At the PBE level, the titanium vanadium phosphide Ti₃V₂P₃ (P6₃/mcm) shows a magnetic moment per atom of 0.00 μ_B/atom. At the PBE level, Ni5Al3Si2 (I4/m) shows a magnetic moment per atom of 0.00 μ_B/atom. According to HSE06, NaTaB₂O₆ (Pmn2₁) has a magnetic moment per atom of 0.00 μ_B/atom. At the PBE level, the Gd-Zn-In compound GdZnIn (P6₃mc) shows a magnetic moment per atom of 0.00 μ_B/atom.